Calculated properties

Compound, Symmetry, Case, Functional, Result
Ti4NbN4, P3m1, -, r2SCAN with the coupling to phonons, "linear specific heat coefficient γ_el (r2SCAN, incl. any SOC correction) 14.92 mJ/(mol K²)"
Y₃AlN, Pm-3m, -, r2SCAN with the coupling to phonons, "linear specific heat coefficient γ_el (r2SCAN, incl. any SOC correction) 5.71 mJ/(mol K²)"
Tc₇Ni, P-6m2, spin-orbit: if heavy, r2SCAN with the coupling to phonons, "linear specific heat coefficient γ_el (r2SCAN, incl. any SOC correction) 38.94 mJ/(mol K²)"
Sr₂AgO₃, Immm, spin-orbit: if heavy, r2SCAN with the coupling to phonons, "linear specific heat coefficient γ_el (r2SCAN, incl. any SOC correction) 1.74 mJ/(mol K²)"
Nb2In2N, P63/mmc, spin-orbit: if heavy, r2SCAN with the coupling to phonons, "linear specific heat coefficient γ_el (r2SCAN, incl. any SOC correction) 12.50 mJ/(mol K²)"
Sc₃Te₂S₂, C2/m, -, "Eliashberg theory (on r2SCAN's linear response, with PBEsol's spin-orbit correction)", "linear specific heat coefficient γ_el (r2SCAN, incl. any SOC correction) 6.11 mJ/(mol K²); anisotropic Eliashberg Tc with the r2SCAN functional (incl. SOC correction, if any) 0.0 K; λ 0.24; isotropic Eliashberg T_c (r2SCAN, SOC-corrected where applicable) 0.0 K; λ × mean-squared phonon energy from r2SCAN (SOC correction included, if any) 128 meV²; logarithmic average phonon frequency ω_log 19.4 meV"
Nb₄C₂NCl₂, P-3m1, spin-orbit: if heavy, r2SCAN with the coupling to phonons, "linear specific heat coefficient γ_el (r2SCAN, incl. any SOC correction) 15.80 mJ/(mol K²)"
Cu₃AgBe₂, Imm2, spin-orbit: if heavy, r2SCAN with the coupling to phonons, "linear specific heat coefficient γ_el (r2SCAN, incl. any SOC correction) 5.59 mJ/(mol K²)"
V₃B₈, Fmmm, spin-orbit: if heavy, r2SCAN with the coupling to phonons, "linear specific heat coefficient γ_el (r2SCAN, incl. any SOC correction) 9.62 mJ/(mol K²)"
Y₄Se₃S, I4/mmm, spin-orbit: if heavy, r2SCAN with the coupling to phonons, "linear specific heat coefficient γ_el (r2SCAN, incl. any SOC correction) 18.58 mJ/(mol K²)"
ScNb₂CN₂, P-3m1, spin-orbit: if heavy, r2SCAN with the coupling to phonons, "linear specific heat coefficient γ_el (r2SCAN, incl. any SOC correction) 6.60 mJ/(mol K²)"
YSc2Zr2N5, R3m, -, r2SCAN with the coupling to phonons, "linear specific heat coefficient γ_el (r2SCAN, incl. any SOC correction) 6.68 mJ/(mol K²)"
MoGe, P2₁3, spin-orbit: if heavy, r2SCAN with the coupling to phonons, "linear specific heat coefficient γ_el (r2SCAN, incl. any SOC correction) 6.29 mJ/(mol K²)"
ScRh₃Ga₂, Cmmm, -, r2SCAN with the coupling to phonons, "linear specific heat coefficient γ_el (r2SCAN, incl. any SOC correction) 5.93 mJ/(mol K²)"
TiNb₃V₇Mo, R3m, spin-orbit: if heavy, r2SCAN with the coupling to phonons, "linear specific heat coefficient γ_el (r2SCAN, incl. any SOC correction) 91.59 mJ/(mol K²)"
Ti2V3C5, R-3m, spin-orbit: if heavy, r2SCAN with the coupling to phonons, "linear specific heat coefficient γ_el (r2SCAN, incl. any SOC correction) 19.95 mJ/(mol K²)"
Ti₂Nb₂C₃Cl₂, R-3m, -, r2SCAN with the coupling to phonons, "linear specific heat coefficient γ_el (r2SCAN, incl. any SOC correction) 15.05 mJ/(mol K²)"
Li₃Pd₂CuH₉, P-3m1, spin-orbit: if heavy, r2SCAN with the coupling to phonons, "linear specific heat coefficient γ_el (r2SCAN, incl. any SOC correction) 6.15 mJ/(mol K²)"
L12 VRh₃, -, spin-orbit: if heavy, r2SCAN with the coupling to phonons, "linear specific heat coefficient γ_el (r2SCAN, incl. any SOC correction) 6.11 mJ/(mol K²)"
Pd3S, Cmcm, spin-orbit: if heavy, r2SCAN with the coupling to phonons, "linear specific heat coefficient γ_el (r2SCAN, incl. any SOC correction) 2.52 mJ/(mol K²)"
ZrTiN₂, I4₁/amd, spin-orbit: if heavy, r2SCAN with the coupling to phonons, "linear specific heat coefficient γ_el (r2SCAN, incl. any SOC correction) 7.73 mJ/(mol K²)"
Mo₃Tc₂Si₃, Ibam, spin-orbit: if heavy, r2SCAN with the coupling to phonons, "linear specific heat coefficient γ_el (r2SCAN, incl. any SOC correction) 29.75 mJ/(mol K²)"
Ti₄VC₅, I4/m, spin-orbit: if heavy, r2SCAN with the coupling to phonons, "linear specific heat coefficient γ_el (r2SCAN, incl. any SOC correction) 8.73 mJ/(mol K²)"
rock-salt InAs, Fm-3m, -, r2SCAN with the coupling to phonons, "linear specific heat coefficient γ_el (r2SCAN, incl. any SOC correction) 5.62 mJ/(mol K²)"
Y₂Rh₃Cu, R-3m, spin-orbit: if heavy, r2SCAN with the coupling to phonons, "linear specific heat coefficient γ_el (r2SCAN, incl. any SOC correction) 14.66 mJ/(mol K²)"
Al2B, P-3m1, spin-orbit: if heavy, r2SCAN with the coupling to phonons, "linear specific heat coefficient γ_el (r2SCAN, incl. any SOC correction) 2.60 mJ/(mol K²)"
V2RuSi, Pma2, spin-orbit: if heavy, r2SCAN with the coupling to phonons, "linear specific heat coefficient γ_el (r2SCAN, incl. any SOC correction) 7.74 mJ/(mol K²)"
rhombohedral nickel carbide, -, -, r2SCAN with the coupling to phonons, "linear specific heat coefficient γ_el (r2SCAN, incl. any SOC correction) 8.73 mJ/(mol K²)"
CoNiP6, C2/m, spin-orbit: if heavy, r2SCAN with the coupling to phonons, "linear specific heat coefficient γ_el (r2SCAN, incl. any SOC correction) 14.47 mJ/(mol K²)"
Sc6Zr2C6NH, Fm-3m, spin-orbit: if heavy, r2SCAN with the coupling to phonons, "linear specific heat coefficient γ_el (r2SCAN, incl. any SOC correction) 15.61 mJ/(mol K²)"
NaCaGa₄P₄, P-3m1, spin-orbit: if heavy, r2SCAN with the coupling to phonons, "linear specific heat coefficient γ_el (r2SCAN, incl. any SOC correction) 9.97 mJ/(mol K²)"
La3S4, I-43d, spin-orbit: if heavy, r2SCAN with the coupling to phonons, "linear specific heat coefficient γ_el (r2SCAN, incl. any SOC correction) 49.95 mJ/(mol K²)"